Computed values

PdS2F (space group C2221) was studied in PBEsol (remark: without LO-TO splitting), where its maximum zone-center phonon frequency (no LO-TO splitting) equals 575 1/cm.

Within r2SCAN, Li$_{2}$Hg$_{2}$TeSe (space group C2/m) is found to have an average first-shell bond length around the Li site of 2.852 Å.

Within LDA, TiRu$_{2}$ (space group Cmcm) is found to have an electronic DOS in a window of about ±0.2 eV centered on the Fermi energy of 1.172 states/eV per atom.

Within r²SCAN+D3(BJ), Na2YScSeS3 (space group Pm) is found to have a computed E$_{gap}$ of 2.14 eV.

Be$_{4}$GeSn (space group R-3m) was studied in PBEsol, where its bulk elastic modulus equals 86 GPa.

Within SevenNet-0 (machine-learned potential), HgZn$_{3}$SSe$_{3}$ (space group Cm) is found to have an enthalpy of formation of -0.59 eV per atom.

Within PBEsol, Ru$_{2}$Al$_{3}$ (space group I4/mmm) (-2% uniaxial deformation along [100]) (remark: without LO-TO splitting) is found to have a maximum zone-center phonon frequency (no LO-TO splitting) of 402 1/cm.

Ta$_{2}$AsP (space group Pmc2$_{1}$) (cell parameters taken from Mo$_{2}$AsP) was studied in HSE06, where its computed E$_{gap}$ equals 0.00 eV.

Within SevenNet-l3i5 (machine-learned potential), Mo$_{3}$PdSe$_{8}$ (space group R-3) is found to have a bulk elastic modulus of 117 GPa.

Mn2CoB2 (space group Cmmm) was studied in PET-OMat-S (machine-learned potential), where its bulk elastic modulus equals 212 GPa.

Li2Cu3Ni3 (space group Fmmm) was studied in PBEsol, where its enthalpy of formation equals 0.03 eV per atom.

Within HSE06, B$_{2}$NP (space group P3m1) is found to have an enthalpy of formation of -0.30 eV per atom.

Within HISS, La2TeSeH2 (space group P-6m2) (on the lattice of Lu2TeSeH2) is found to have a computed E$_{gap}$ of 2.54 eV.

Within vdW-DF-C09, ScGaAl$_{2}$N$_{4}$ (space group Cm) is found to have a conduction-band effective mass of 0.28 m_0.

Within PET-MAD-S 1.6 (machine-learned potential), β-SrCN2 (space group R-3m) (+5.4% shear strain between [11-20] and [0001]) is found to have a strain energy E$_{s}$ of 0.658 meV/atom and a τ$_{shear}$ of 0.231 GPa.

ScCu$_{4}$Cd (space group F-43m) was studied in PBEsol, where its enthalpy of formation equals -0.25 eV per atom.

CaAsPN4 (space group Cc) was studied in r2SCAN, where its total (electronic + ionic) dielectric constant equals 12.0.

MgZnS$_{2}$ (space group R3m) was studied in PBEsol, where its volume equals 20.8 Å3/atom.

Within SG4, ZrV2Ga4 (space group I4/mmm) is found to have an enthalpy of formation of -0.49 eV per atom.

Ti$_{2}$InC (space group P6$_{3}$/mmc) ((10-10) in-plane biaxial strain of +3.6%, no out-of-plane cell relaxation) was studied in PBEsol, where its resistivity ρ at 300 K equals 14.6 micro-ohm cm. Experimentally, unstrained Ti2InC (P63/mmc) has a resistivity of 20 μΩ cm (300 K).

Zn$_{2}$HgO$_{3}$ (space group R-3m) was studied in PBEsol, where its C44 equals 3.44 GPa and its ν (Hill average) equals 0.424.

Within r2SCAN, Rb$_{2}$LuSbTe$_{4}$ (space group P2/m) is found to have a total (electronic + ionic) dielectric constant of 26.7.

Al$_{2}$WO$_{6}$ (space group P-31m) (at p = 5 GPa) was studied in B3PW91, where its computed lowest direct bandgap equals 4.638 eV.

La$_{4}$CoIr$_{3}$Ge$_{4}$ (space group I-42m) was studied in PBEsol, where its enthalpy of formation equals -0.76 eV per atom.

Within r²SCAN+D3(BJ)-ATM+SOC, YPd$_{7}$ (space group Fm-3m) is found to have an enthalpy of formation of -0.46 eV per atom.

Within r²SCAN+SOC, V$_{2}$Pb (space group I4/mmm) is found to have a volume of 16.5 Å3/atom.

Within PBEsol, Ir$_{3}$NiSi$_{2}$ (space group P-4m2) is found to have a volume of 14.1 Å3/atom.

Within r²SCAN+D4, LiCd$_{2}$GaS$_{4}$ (space group I-42m) (cell parameters taken from LiZn$_{2}$GaS$_{4}$) (remark: without LO-TO splitting) is found to have a maximum zone-center phonon frequency (no LO-TO splitting) of 510 1/cm.

InAlAsSb (space group Pmm2) (-1.2% biaxial strain in the (100) plane) was studied in PET-MAD-S 1.6 (machine-learned potential), where its strain energy E$_{s}$ equals 2.838 meV/atom and its mean in-plane stress σ$_{∥}$ (positive = tensile) equals -1.297 GPa.

Within PBEsol, LaBi2O4Br (space group P4/mmm) (+1.6% uniaxial strain along [100]) is found to have a lowest zone-centre optic mode frequency (negative when imaginary) of 50.70 1/cm, an ε$_{∞}$ (isotropic average) of 6.225 and a n$_{avg}$ (long-wavelength limit, mean over directions) of 2.495.

Within PET-OMat-S (machine-learned potential), TiIrAs (space group P-62m) (remark: without LO-TO splitting) is found to have a maximum zone-center phonon frequency (no LO-TO splitting) of 276 1/cm.

Be3CdS2Se2 (space group R3m) (on the lattice of Be3ZnS2Se2) was studied in PBEsol, where its lowest zone-centre optic mode frequency (negative when imaginary) equals 31.47 1/cm, its ε$_{∞}$ (isotropic average) equals 6.360, its n$_{avg}$ (long-wavelength limit, mean over directions) equals 2.522 and its signed birefringence (n$_{ε}$ − n$_{ω}$) equals 0.080.